Simulation summary

- Cd5HgSe4Te2 (Cm), neutral antisite Cd on the Te sublattice (Cd_Te) (next to 4 Cd), 36-atom simulation cell, with respect to the elemental phases: HSE06 formation energy 3.14 eV
- intermetallic La3Au2Cu4 (C2/m), neutral antisite La on the Au sublattice (La_Au), 27-atom simulation cell, with respect to the elemental phases: HSE06 (remark: doubtful: it includes the strain energy of another functional's geometry) formation energy 2.48 eV
- intermetallic FePt4Ni3 (P4mm), neutral vacant Ni site (Va_Ni) (next to 2 Fe, 6 Ni and 4 Pt), 32-atom simulation cell, with respect to the elemental phases: r2SCAN formation energy 1.34 eV
- GaAl2PSb2 (P3m1), neutral antisite P on the Sb sublattice (P_Sb) (next to 3 Al and 1 Ga), 54-atom simulation cell, with respect to the elemental phases: PBEsol (remark: doubtful: it includes the strain energy of another functional's geometry) formation energy -0.91 eV
- V2CuAl (P4/mmm), neutral Cu-on-V antisite, 32-atom cell, from the pure elements: r²SCAN+D3(BJ)-ATM formation energy 0.75 eV
- Ni2VPO7 (Cm), neutral vacant O site (Va_O) (site 1 of 5), 33-atom simulation cell, with respect to the elemental phases: r2SCAN (remark: doubtful) formation energy 4.48 eV
- intermetallic HfZrZn2 (P4/mmm), neutral antisite Zn on the Hf sublattice (Zn_Hf), 32-atom simulation cell, with respect to the elemental phases: TM (remark: doubtful: it includes the strain energy of another functional's geometry) formation energy 0.87 eV
- Pb8S3SeTe4 (R-3m), neutral vacant Pb site (Va_Pb) (next to 3 S and 3 Te), 32-atom simulation cell, with respect to the elemental phases: MACE-MPA-0 (machine-learned potential) formation energy 1.35 eV
- Hf2Se3Te (P2/m), neutral Li interstitial defect (Li_i), 24-atom simulation cell, with respect to the elemental phases: MACE-MPA-0+D3(BJ) (machine-learned potential) formation energy -1.62 eV
- CaPt2ZnSi (P4/nmm), neutral Zn interstitial, 30-atom cell, from the pure elements: SOGGA (remark: doubtful: it includes the strain energy of another functional's geometry) formation energy 1.49 eV
- Mg5Pd (P4/mmm), neutral Pd vacancy, 24-atom cell, Pd-rich: vdW-DF-cx (remark: doubtful: it includes the strain energy of another functional's geometry) formation energy 1.75 eV
- Sc4Sb3Se (Pmm2), neutral Sc-on-Sb antisite (site 1 of 3), 32-atom cell, from the pure elements: HSE06 (remark: doubtful: it includes the strain energy of another functional's geometry) formation energy 4.54 eV
- isokite (CaMgPO4F), neutral vacant Mg site (Va_Mg), 48-atom simulation cell, with respect to the elemental phases: PBEsol formation energy 9.94 eV
- Y3PdZn3Si2 (yttrium palladium zinc silicide) (P31m), neutral vacant Si site (Va_Si), 27-atom simulation cell, with respect to the elemental phases: mBEEF (remark: doubtful: it includes the strain energy of another functional's geometry) formation energy 2.01 eV
- Si8Ge5Sn3 (P1), neutral vacant Si site (Va_Si) (site 3 of 8), 32-atom simulation cell, with respect to the elemental phases: PBEsol formation energy 0.84 eV
- Pb3S2Te (P-1), neutral vacant Te site (Va_Te), 24-atom simulation cell, with respect to the elemental phases: HSE06 (remark: doubtful: it includes the strain energy of another functional's geometry) formation energy 1.92 eV
- CaPt2AlGe (calcium platinum aluminum germanide) (P4/nmm), neutral antisite Ge on the Al sublattice (Ge_Al), 30-atom simulation cell, with respect to the elemental phases: r2SCAN formation energy 0.70 eV
- FrTl2Cl3 (I4/mmm), neutral Cl vacancy (next to 1 Fr and 5 Tl), 30-atom cell, from the pure elements: PBEsol formation energy 3.22 eV
- intermetallic AgCuAl4 (P3m1), neutral antisite Al on the Cu sublattice (Al_Cu), 24-atom simulation cell, with respect to the elemental phases: r2SCAN (remark: doubtful) formation energy -0.30 eV
- Ag3SbTe4 (C2/m), neutral antisite Ag on the Te sublattice (Ag_Te) (next to 4 Ag and 2 Sb), 24-atom simulation cell, with respect to the elemental phases: HSE06 (remark: doubtful: it includes the strain energy of another functional's geometry) formation energy 0.71 eV
- Al2B4N3P3 (C222), neutral vacant P site (Va_P) (next to 4 B), 48-atom simulation cell, with respect to the elemental phases: LDA (remark: doubtful: it includes the strain energy of another functional's geometry) formation energy 2.64 eV
- GeSi2 (P-4m2), neutral antisite Ge on the Si sublattice (Ge_Si) (site 4 of 5), 48-site supercell, μ_Si at the Si-rich limit: HSE06 (remark: doubtful: it includes the strain energy of another functional's geometry) formation energy -0.01 eV
- Hf3S3Se2Te, neutral antisite S on the Se sublattice (S_Se) (site 1 of 2) in a sheet, 27-atom simulation cell, with respect to the elemental phases: HSE06 formation energy -0.32 eV
- intermetallic Ba2CuGa7 (P4mm), neutral vacant Ga site (Va_Ga) (site 3 of 5), 30-atom simulation cell, with respect to the elemental phases: r²SCAN+SOC (remark: doubtful: it includes the strain energy of another functional's geometry) formation energy 1.46 eV